Calculated properties

At the r²SCAN, with faces that a learned potential relaxed and DFT didn't level, K2Zn2PdO4 (potassium zinc palladium oxide) (P42/m, no. 84) shows an E_f (5 nm NP, from slabs relaxed by MLIP, not DFT) of -1.219 eV per atom.
According to r2SCAN meta-GGA, Ta3W14In2Se (tantalum tungsten indium selenide) (Amm2, no. 38) has a theoretical density of 16.17 g/cm^3, an energy above the convex hull of competing phases of 91 meV atom⁻¹, a cohesive energy E_c of 7.18 eV per atom and a density of states at the Fermi energy of 0.44 per eV per atom.
According to r2SCAN meta-GGA, HfCu2Si2 (hafnium copper silicide) (P-3m1, no. 164) has a theoretical density of 7.57 g/cm^3, an energy above the convex hull of competing phases of 218 meV atom⁻¹, a cohesive energy E_c of 4.90 eV per atom and a density of states at the Fermi energy of 0.40 per eV per atom.
According to r2SCAN meta-GGA, interstitial H in PtCuBe2 (Fm-3m) (remark: in a cell of 16 atoms) has a single-atom hydrogen binding energy in the host of -1.18 eV and a change in cell volume induced by one extra hydrogen atom of 3.9 Å3.
At the r2SCAN meta-GGA level, Sc2TaC2 (scandium tantalum carbide) (P-3m1, no. 164) shows a net spin moment of 0.00 μB/atom.
According to the study of adsorption in BEEF-vdW (on RPBE's structures), a (130)-oriented surface of Ni3InN (nickel indium nitride) (Cmcm, no. 63) has a BEEF-vdW ensemble uncertainty in the H adsorption energy of 0.15 eV.
At the r2SCAN meta-GGA level, the Ni-Au-Zn-Ga compound Ni2Au3Zn2Ga (P4/mmm, no. 123) shows a net spin moment of 0.00 μB/atom.
According to r2SCAN meta-GGA, CrSi2-type NbGe2 has a mean atomic volume of 16.2 Å3/atom.
At the r2SCAN meta-GGA level, Na3LaMo4O12 (sodium lanthanum molybdenum oxide) (Im-3, no. 204) shows a shear modulus μ of 99 GPa and a modulus of elasticity in tension of 246 GPa.
At the r²SCAN+rVV10 level, LiHoGe2Te4 (Cmmm) (remark: 4f moments left out) shows a net spin moment of 0.00 μB/atom.
According to r²SCAN+U, Ca10 H4 O26 Ti9 (Pm, no. 6) has a mean atomic volume of 11.5 Å3/atom.
At the r²SCAN+D3 level, PtS2 (platinum sulfide) (P-3m1, no. 164) shows a sliding energy barrier of 4.38 meV Å⁻² and a sliding barrier ΔE_slide (larger value if there are two inequivalent gaps) of 4.38 meV Å⁻².